[RPBE on r2SCAN geometries] WC (P-6m2, hexagonal), Ag solute, chemical potentials bounded by the elemental phases or spontaneous vacancy formation, competing compounds not considered (remark: the same calculation in r2SCAN missed its lab check): equilibrium activation energy Q for diffusion via W vacancies in the W-rich limit, measured from its lowest-energy site = 8.94 eV, activation energy for W-vacancy-mediated diffusion at equilibrium under C-rich conditions, referenced to the most stable site = 8.54 eV
[DFT-r2SCAN] W2C (P-31m, trigonal), Ru solute, chemical potentials bounded by the elemental phases or spontaneous vacancy formation, competing compounds not considered (remark: this method missed its lab check): equilibrium activation energy Q for diffusion via W vacancies in the W-rich limit, measured from its lowest-energy site = 4.02 eV, activation energy for W-vacancy-mediated diffusion at equilibrium under C-rich conditions, referenced to the most stable site = 3.98 eV